Cu2In2Te3S (3 0 -1) [#5]
functional: r²SCAN+rVV10
surface energy σ: 0.53 J/m²

CaZnSnP2 [P63mc]
functional: HSE06 hybrid DFT
theoretical direct band gap: 1.14 eV

YPb3 [#221]
functional: r2SCAN meta-GGA
magnetization M: 0.00 μ_B/atom

ScHfB4 [#71], spin-orbit: if heavy
functional: the bands' velocities (r²SCAN, with PBEsol's spin-orbit correction)
bare plasma frequency from the r2SCAN functional, after any correction for spin-orbit effects: 5.38 eV

graftonite-type iron(II) phosphate
functional: r²SCAN+U
lowest optic-mode frequency ω_opt,min: 65 cm^-1

lanthanum oxybromide [#129]
functional: r2SCAN meta-GGA
r2SCAN-calculated ε_inf: 4.30

Cs3Ca2Mo2O8(AsO4) [C2/c]
functional: r2SCAN meta-GGA
magnetization M: 0.00 μ_B/atom

CsAuZn (11-20) [#166]
functional: r2SCAN meta-GGA
work function φ: 2.28 eV